Task: estimate the DFT-HSE06 result for Br substituting for S (site 2 of 3) in BeY3CrS7 (space group P63) (1 in 14) (remark: not the ground state).
Answer: calculated HOMO-LUMO gap 1.689 eV, net μ_spin per cell 7 μ_B and maximum site-projected spin moment 3.499 μ_B

Q: What does DFT-r2SCAN give for CeNiSb₂(100) surface (space group P4/nmm) (13.0 Å thick)?
A: The vacuum work function is 4.0 eV.

Task: estimate the MACE-MPA-0 (machine-learned potential) result for CdHg₂Se₂Te (space group Cmc2₁).
Answer: softest optical mode frequency at q = 0 (negative if unstable) 22.46 1/cm

Q: What does DFT-r2SCAN give for Ta₅W₄Al (space group P4/mmm)?
A: The cell volume per atom is 17 A^3/atom.

Q: What does RPA@PBEsol give for Cr₂MoCo₅ (space group Cmmm) (remark: doubtful: it includes the strain energy of another functional's geometry)?
A: The E_mix (ref. Cr₃Co₅ and Mo₃Co₅, both Cmmm) is 3.791 meV/atom.

Q: What does DFT (LDA) give for a (010) film of Mg3Ga2Al (about 7 Å thick ({001} on the underlying tetragonal axes))?
A: The electronic density of states near the Fermi level (within about 0.2 eV) is 0.420 states/eV per atom.

Q: What does optB88-vdW give for MgRuNiAl(110) surface (space group F4̄3m) (8.4 Å thick) (remark: doubtful)?
A: The electronic density of states near the Fermi level (within about 0.2 eV) is 0.740 states/eV per atom.

Q: What does mTASK give for HgS (space group Pnma)?
A: The electron band mass is 0.36 mₑ.
When HgS (zinc blende, F-43m) is measured, the electron mass is 0.05 m_e.

Task: estimate the DFT-r2SCAN result for a neutral gold vacancy (VAu) (14-fold site) in CaPd₂Au₁₀ (space group P1̄) (26-atom cell, μ_i = μ_i(pure element)).
Answer: energy of formation 0.6 eV

Q: What does DFT-HSE06 give for delafossite LaCuO2 (space group R-3m)?
A: The strong optical absorption onset E_onset at 10 μm⁻¹ is 4.328 eV, the reflectivity R(λ = 589 nm) is 13.30 %, the refractive index at a wavelength of 589 nm is 2.148, the optical extinction coefficient at a wavelength of 589 nm is 0.000, the refractive index at a wavelength of 193 nm is 1.892 and the optical extinction coefficient at a wavelength of 193 nm is 0.671.

Q: What does DFT-r2SCAN give for Pt₂Ni₅Ga₂ (space group C2/m)?
A: The cell length a is 11.11 Å, the cell length b is 3.581 Å, the c lattice constant is 5.842 Å, the ρ_calc is 12.40 g/cm3, the mean NN distance is 2.493 Å and the lattice angle β of the conventional cell is 108.5 degrees.

Q: What does DFT-r2SCAN give for a neutral platinum vacancy (VPt) (5-fold site) in Ba₂Pt₃AgSn₄ (space group P4̄m2) (30 atoms/cell)?
A: The electronic density of states near the Fermi level (within about 0.4 eV) is 0.497 states/eV per atom.

Q: What does DFT-HSE06 give for InSbTe₂(112̄0) surface (space group R3m) (4.3 Å thick)?
A: The calculated smallest direct gap is 1.545 eV.

Q: What does DFT-HSE06 give for Bi substituting for Te in a sheet of ScTeI (1 in 12) (remark: doubtful: the k-mesh, or the interpolation on it, may be too coarse)?
A: The vacuum work function is 5.1 eV.

Q: What does DFT-PBEsol give for a neutral tellurium vacancy (VTe) (site 1 of 4) in SnGe₅Te₆ (space group Pm) (24-atom cell, μ_i = μ_i(pure element))?
A: The energy of formation is 1.7 eV.

Task: estimate the DFT-HSE06 result for a neutral Cu vacancy (next to 4 Ag and 8 Cu) in IrAgCu6 (space group P4/mmm) (32-atom cell, from the pure elements) (remark: doubtful: it includes the strain energy of another functional's geometry).
Answer: energy of formation 0.8 eV